crystal  symmetry  case  theory  remark  ΔE relative to P63mc (form 1) [meV/atom]
ZnTe  P63mc  started as P63mc (form 2)  r²SCAN+D3(BJ)  doubtful: it includes the strain energy of another functional's geometry  0.570